crystal, functional, remark, result
cubic TaN(100)/orthorhombic ScSi(111) interface, r2SCAN+rVV10, -, interfacial work of separation 2.45 J/m2; minimum interfacial distance 2.17 Å; CPD -1.26 eV
Sb2Te3/WS2 van der Waals heterostructure, r2SCAN+rVV10 with HSE06 band edges, this method failed a lab check: barrier for holes, valence band offset ΔEv (positive if lower in Sb2Te3) -0.655 eV
bcc W(110)/rutile IrO2(100) interface, r2SCAN+rVV10, -, interfacial work of separation 5.02 J/m2; minimum interfacial distance 2.03 Å; CPD -1.18 eV
orthorhombic ZnSiN2(010)/orthorhombic Ta3N5(110), r2SCAN+rVV10 with HSE06 band edges, -, valence band offset ΔEv (positive if lower in Ta3N5) -0.786 eV; conduction band offset ΔEc (positive if lower in Ta3N5) 1.86 eV